DFT results

cubic C in No. 227, oxygen-aluminum pair (O_C–Al_C), ground-state structure at each charge state q | HSE06 | change in defect formation energy at -1.5% volumetric strain under hydrostatic deformation, charge state 0: 513 meV | change in defect formation energy at +1.5% volumetric strain under hydrostatic deformation, charge state 0: -504 meV | strain-induced change in formation energy of the defect in charge state 0, most favourable orientation, (001) biaxial strain of -2%: 905 meV | strain-induced change in formation energy of the defect in charge state 0, most favourable orientation, (001) biaxial strain of +2%: -1329 meV | ΔE_form (-1% strain, uniaxial stress ∥ [110], q = 0, most stable orientation): 217 meV | ΔE_form (+1% strain, uniaxial stress ∥ [110], q = 0, most stable orientation): -428 meV
amorphous In-Ga-Zn oxide (In:Ga:Zn = 2:1:1), O atom (bonded to 2 In and 1 Zn at 1.85 to 2.16 Å), defect-free, quenched sample 7 | r2SCAN (remark: such values missed their lab check; a learned potential made the glass) | ¹⁷O C_Q: 4.33 MHz | quadrupolar asymmetry: 0.62
gas-phase reaction AsMe3 + H2O → AsMe2(OH) + CH4 | PBE0-D3(BJ) (remark: not checked against measurements; the barrier from the reactants' complex may be much higher) | one-step enthalpic barrier at 298 K, measured from the isolated reactants: 239.5 kJ mol⁻¹ | single-step activation entropy from isolated reactants at T = 298 K, p = 1 bar: -137 J/(mol K)
Al(acac)I2 fragment (acac = acetylacetonate) on the Al/Sc-terminated Al3Sc(111) surface, acac: acetylacetonate | detailed balance with unit sticking on rev-vdW-DF2 (remark: this method missed its lab check on binding energies) | log10(k_des/s⁻¹) at 200 °C: -5.1 | log10(k_des/s⁻¹) at 300 °C: -0.8 | log10(k_des/s⁻¹) at 400 °C: 2.1
gas-phase reaction TeH(NiPr2) → TeH + NiPr2 | CCSD(T)//PBE0-D3(BJ) (remark: not checked against measurements; spin-orbit coupling is treated only roughly) | enthalpy of bond dissociation at 298 K: 164.0 kJ mol⁻¹
isolated neutral Ti–Co atom pair, ΔE = E_pair − ΣE_atom, lowest electronic state identified | scalar-relativistic r2SCAN (remark: not checked against measurements) | interaction energy at a separation of 0.2 Å: 10989.5 eV | interaction energy at a separation of 0.25 Å: 6704.8 eV | interaction energy at a separation of 0.3 Å: 4290.3 eV | interaction energy at a separation of 0.35 Å: 2886.6 eV | interaction energy at a separation of 0.4 Å: 2036.4 eV | interaction energy at a separation of 0.45 Å: 1484.4 eV
the reaction SiH2OH* → SiH2* + OH* on Ru/Si-terminated CsCl-type RuSi(110) | harmonic transition-state theory on RPBE//rev-vdW-DF2 (remark: the saddle is mainly another motion than the bond's breaking) | log10 of the forward rate constant in s⁻¹ at 200 °C: -1.5 | log10 of the forward rate constant in s⁻¹ at 300 °C: 1.1 | log10 of the forward rate constant in s⁻¹ at 400 °C: 2.9 | log10 of the site-normalized backward rate constant in s⁻¹ at unit coverages, 300 °C: 8.4
the gas-phase reaction Al(CH3CH(CH2)CH3)I2 → AlI2 + CH3CH(CH2)CH3 | r2SCAN+rVV10//PBE0-D3(BJ) (remark: not checked against measurements) | enthalpy change for the reaction at 298 K: 289.2 kJ mol⁻¹
tetragonal MoSi2 in No. 139, off-center O on Mo's site | PBEsol (remark: not checked against measurements) | defect formation energy relative to the lowest-energy O site at the Mo-rich limit where a native defect becomes spontaneous: 3.78 eV | defect formation energy relative to the lowest-energy O site at the Si-rich limit where a native defect becomes spontaneous: 0.00 eV | E_f − E_f,min for O sites at mid-range chemical potentials: 0.00 eV
polar orthorhombic Hf0.5Zr0.5O2 whose cation sites are 6.25% Y and 3.12% Ce, with 1.56% of the O sites vacant to compensate, unstressed, a single quasi-random Zr15Hf14Y2CeO63 supercell, uniform P reversal in which polar and spacer layers trade places | r2SCAN (remark: not checked against measurements) | energy barrier for polarization reversal: 43.8 meV per formula unit | energy of the switched state relative to the initial state, with the dopant sites unchanged: 19.3 meV per formula unit | half the switched polarization along c: 44.3 μC cm⁻²
amorphous indium gallium zinc oxide with an atomic ratio of In:Ga:Zn = 4:2:3, O vacancy (charge +1; the missing O was bonded to 1 In, 1 Ga and 1 Zn; nearest metals Ga at 1.7 Å, Zn at 1.9 Å, In at 2.1 Å, In at 3.2 Å and Ga at 3.3 Å) | HSE06 (remark: not checked against measurements; a learned potential made the glass) | energy measured from the midpoint of the two neighbouring charge states' energies (never thermodynamically stable if positive): 1.16 eV
H-containing amorphous SiOCN (11 at.% H, simulated as Si40O40N18C10H14), reaction Si-O + H2 → Si-H + H-O of one molecule with one Si-O bond, at one 1.66 Å bond picked for a low product, with the attacked Si bonded to 2 O, 1 N and 1 C, and the leaving O to 2 Si at an angle of 172° to the bond, at the transition state | r2SCAN+rVV10 (remark: the glass is a bond-switching model) | atoms-in-molecules (AIM) charge on the Si undergoing attack: 3.03 e | QTAIM charge of the leaving O atom: -1.50 e | partial charge (Bader) on the attacking H of the molecule: -0.46 e | Bader charge q(H) of the transferred atom: 0.39 e
Hf-alloyed SrTiO3 perovskite with 1 Hf on the Ti sublattice per 4 formula units, film orientation: (001), biaxial strain: -1%, space group: P1, axes: pseudocubic with a ≤ b, single domain, temperature: 0 K, fixed strain | PBEsol (remark: the same calculation in r2SCAN+rVV10 missed its lab check; functionals give different space groups; for one orientation of the dopants; the cell is polar, so this may be a frozen ferroelectric's response; omits the quantum motion that keeps real SrTiO3 non-polar) | smallest eigenvalue of the static dielectric tensor: 44.9 | principal static dielectric constant ε2 (ε1 ≤ ε2 ≤ ε3): 375 | max. principal static k-value: 424
HCHO adsorbed on TiN(100) exposing both N and Ti atoms | rev-vdW-DF2 (remark: this method missed its lab check on binding energies) | Gibbs adsorption energy within the harmonic approximation at 200 °C and 10 Pa: 0.00 eV | Gibbs adsorption energy within the harmonic approximation at 300 °C and 10 Pa: 0.26 eV | Gibbs adsorption energy within the harmonic approximation at 400 °C and 10 Pa: 0.51 eV
gas-phase reaction AsH2(OtBu) → AsH + tBuOH | ωB97M(2)//PBE0-D3(BJ) (remark: not checked against measurements) | ΔH(298 K) of reaction: 131.1 kJ mol⁻¹
the gas-phase dissociative ionization e⁻ + SiCl(NH2)2 → SiCl(NH2) + NH2⁺ + 2 e⁻ | r2SCAN-D4//ωB97X-D3(BJ) (remark: not checked against measurements) | thermodynamic energy threshold E_thr at 0 K: 13.71 eV